DFT results

HSE06 ΔSCF predicts that a Ga atom (bonded to 5 O at 1.79 to 2.16 Å; 2.7 Å from the defect's centre; 4.7 Å into the amorphous InGaZnO4 from the interface) at an O vacancy with added N (charge +5; 2.8 Å into the amorphous InGaZnO4 from the interface) in a stack of a-SiO2/a-InGaZnO4 stack (model 2) (remark: atoms' shifts narrowly missed their lab check; one small model of the interface; includes a wider rearrangement of the stack; an unsure alignment; atoms move off their sites; the defect has rebonded away from its first site) has a gallium 2p binding energy minus its average over the interior of the amorphous InGaZnO4 lacking the defect of 1.08 eV.

LAK ΔSCF on r2SCAN geometries predicts that a Ga atom (with a share of the trapped electrons; neighbours O at 1.92, 1.93, 2.11 and 2.11 Å; nearest metal Ga at 2.48 Å; 2.54 Å from the defect) at an O vacancy holding one H (charge -1; as H on metal; the missing O was bonded to 1 In and 3 Ga; nearest metals Ga at 1.8 Å, Ga at 2.0 Å, In at 2.5 Å, Ga at 2.5 Å and Ga at 3.1 Å) in a-InGaZnO (In:Ga:Zn = 1:4:1) (remark: not checked against measurements; a learned potential made the glass; metals trap two of the electrons, and in HSE06 such forms are almost never as stable as charge +1; without the cell's charged background, about 0.2 eV higher per unit of positive charge) has a Ga 2p core-level binding energy shift relative to the Ga average in the defect-free film of -0.65 eV.

r2SCAN ΔSCF predicts that a Ga atom (neighbours O at 1.82, 1.83, 1.88 and 1.89 Å; nearest metal Zn at 2.85 Å; 3.8 Å from the defect) at interstitial H (charge +1; as a hydroxyl; nearest metals Ga at 2.3 Å, Zn at 2.6 Å, Zn at 2.6 Å, Ga at 3.0 Å and Zn at 3.3 Å) in amorphous Ga-Zn-O with Ga:Zn = 2:1 (remark: not checked against measurements; a learned potential made the glass; without the cell's charged background, about 0.2 eV higher per unit of positive charge) has a Ga 2p core-level binding energy shift relative to the Ga average in the defect-free film of 0.29 eV.

HSE06 ΔSCF on r2SCAN geometries predicts that a Ga atom (neighbours O at 1.80, 1.87, 1.87 and 1.91 Å; nearest metal Ga at 3.13 Å) in a-InGaZnO (In:Ga:Zn = 2:3:1) (pristine structure from quench run 4) (remark: not checked against measurements; a learned potential made the glass) has a Ga 2p core-level binding energy shift relative to the Ga average in the defect-free film of 0.39 eV.

HSE06 ΔSCF on r2SCAN geometries gives a Ga atom (with a share of the trapped electrons; neighbours O at 1.89, 1.95 and 2.01 Å; nearest metal In at 2.78 Å; 1.53 Å from the defect) at an O vacancy (charge 0; the missing O was bonded to 3 Ga; nearest metals Ga at 1.5 Å, In at 2.2 Å, Ga at 2.8 Å, Ga at 2.9 Å and Ga at 3.4 Å) in amorphous In-Ga oxide (In:Ga = 1:2) (remark: not checked against measurements; a learned potential made the glass) a Ga 2p core-level binding energy shift relative to the Ga average in the defect-free film of -0.68 eV.

HSE06 ΔSCF on r2SCAN geometries gives gallium substituting for zirconium next to gallium substituting for zirconium in monoclinic zirconia (charge -2, atom: Ga with 5 O at 1.92 to 2.06 Å, part of the defect) (remark: such values missed their lab check, which had only other elements) a ΔE_B(Ga 2p) relative to Ga_Zr (q = -1) of -0.12 eV.

HSE06 ΔSCF predicts that a Ga atom (bonded to 3 N at 1.96 to 2.09 Å and 1 Ga at 2.65 Å; 1.8 Å from the defect's centre; 6.2 Å into the GaN from the interface at the Ga face (0001) of GaN) at an N vacancy (charge -1; 6.0 Å into the GaN from the interface at the N face (000-1) of GaN) in a stack of Si3N4/GaN system (polar GaN orientations) (remark: atoms' shifts narrowly missed their lab check; one small model of the interface) has a Ga 2p CLS vs. the same atom with the defect absent of -0.82 eV.

HSE06 ΔSCF on r2SCAN geometries predicts that a metal with a share of the trapped electrons at interstitial H (charge -1; with two electrons trapped on metals) in amorphous Ga-Zn oxide (Ga:Zn = 1:2) (remark: not checked against measurements; a learned potential made the glass; without the cell's charged background, about 0.2 eV higher per unit of positive charge; some sites may ionize in a larger cell; some sites aren't minima in HSE06; most sites include a lasting rearrangement of the glass; most sites are probably less stable than at charge +1) has an average Ga 2p chemical shift at 18 gallium sites from the mean gallium binding energy in the defect-free film of -0.75 eV, a Ga 2p binding energy minus its mean value in the defect-free film (minimum over 18 Ga sites) of -1.41 eV and a Ga 2p core-level shift (CLS) from the mean Ga 2p BE of the defect-free film, maximum across the 18 sites that are Ga of 0.08 eV.

r2SCAN ΔSCF gives a gallium-on-antimony antisite next to tellurium substituting for antimony in GaSb (gallium antimonide) (charge -1, atom: Ga with 4 Ga at 2.42 to 2.43 Å, part of the defect) (remark: such values missed their lab check, which had only other elements; one k-point can split like atoms by about 0.3 eV) an E_B(Ga 2p) − E_B(Ga 2p, perfect crystal) of -1.45 eV, an initial-state Ga 2p binding-energy shift with respect to the pristine crystal of -1.24 eV and a final-state contribution to the Ga 2p core-level shift relative to the perfect crystal of -0.21 eV.

r2SCAN ΔSCF on HSE06 geometries predicts that a Ga atom (bonded to 3 O at 1.81 to 1.84 Å and 1 N at 1.91 Å; bonded to the added N; 4.9 Å into the amorphous InGaZn4O7 from the interface) at N on O's site with added H (charge 0; 6.8 Å into the amorphous InGaZn4O7 from the interface) in a stack of amorphous HfO2 on amorphous InGaZn4O7 (remark: atoms' shifts narrowly missed their lab check; one small model of the interface) has a Ga 2p CLS vs. the same atom with the defect absent of -0.11 eV.

PBEsol ΔSCF on r2SCAN geometries gives gallium substituting for silicon next to a carbon vacancy in 4H-silicon carbide (4H polytype, charge +1, on the C site with 4 Si at 1.89 Å and the Si site with 4 C at 1.89 to 1.90 Å, atom: Ga with 3 C at 1.97 Å, part of the defect) (remark: such values missed their lab check, which had only other elements) a ΔE_B(Ga 2p) relative to Ga_Si (q = -1) of 1.33 eV.

r2SCAN ΔSCF predicts that a Ga atom (neighbours O at 1.82, 1.82 and 1.89 Å; H at 1.58 Å; nearest metal Ga at 3.12 Å; 1.58 Å from the defect) at an O vacancy holding two H (charge +2; as one H on metal and a hydroxyl; the missing O was bonded to 3 Ga; nearest metals Ga at 1.8 Å, Ga at 2.0 Å, Ga at 2.2 Å, Ga at 3.1 Å and Zn at 3.6 Å) in amorphous Ga-Zn-O with Ga:Zn = 5:1 (remark: not checked against measurements; a learned potential made the glass; without the cell's charged background, about 0.2 eV higher per unit of positive charge) has a Ga 2p core-level binding energy shift relative to the Ga average in the defect-free film of 0.26 eV.

HSE06 ΔSCF on r2SCAN geometries predicts that Os on Ga's site in wurtzite GaN (P63mc) (charge +1, atom: Ga with 4 N at 1.93 to 1.98 Å, 3.2 Å from the defect) (remark: such values missed their lab check, which had only other elements) has an E_B(Ga 2p) − E_B(Ga 2p, perfect crystal) of 0.41 eV.

HSE06 ΔSCF gives a Ga atom (bonded to 3 N at 1.91 to 1.95 Å; 1.9 Å from the defect's centre; 3.5 Å into the GaN from the interface) at an N vacancy (charge +1; 4.4 Å into the GaN from the interface) in a stack of SiO2/GaN(1-100) stack (remark: atoms' shifts narrowly missed their lab check; one small model of the interface) a Ga 2p CLS vs. the same atom with the defect absent of 0.66 eV.

r2SCAN ΔSCF gives a Ga atom (neighbours O at 1.91, 1.91, 1.91 and 2.12 Å; H at 1.67 Å; nearest metal In at 3.13 Å; 1.67 Å from the defect) at an O vacancy holding two H (charge 0; as two H on metals; the missing O was bonded to 1 In and 2 Ga; nearest metals Ga at 1.9 Å, Ga at 2.0 Å, In at 2.5 Å, In at 3.1 Å and In at 3.3 Å) in amorphous In-Ga-O with In:Ga = 2:1 (remark: not checked against measurements; a learned potential made the glass) a Ga 2p core-level binding energy shift relative to the Ga average in the defect-free film of -0.09 eV.

PBEsol ΔSCF on r2SCAN geometries predicts that Mg on Ga's site next to N on P's site in zinc-blende GaP (F-43m) (charge -1, atom: Ga with 1 N at 2.00 Å and 3 P at 2.38 to 2.42 Å, 2.0 Å from the defect) (remark: such values missed their lab check, which had only other elements; one k-point can split like atoms by about 0.3 eV) has an E_B(Ga 2p) − E_B(Ga 2p, perfect crystal) of -0.11 eV.